We ran r2SCAN meta-GGA on amorphous Sn-Zn-O (Sn:Zn = 1:1) (remark: a learned potential made the glass; not checked against measurements) and found that its share of Zn atoms that are 3-coordinate is 3 %, its share of Zn atoms that are 4-coordinate is 61 %, its share of Zn atoms that are 5-coordinate is 34 % and its share of Zn atoms that are 6-coordinate is 2 %.
We ran r2SCAN meta-GGA on In-Ga-Zn-O in the amorphous phase, cation composition In:Ga:Zn = 4:2:3 (remark: a learned potential made the glass) and found that its share of Zn atoms that are 3-coordinate is 2 %, its share of Zn atoms that are 4-coordinate is 78 % and its share of Zn atoms that are 5-coordinate is 20 %.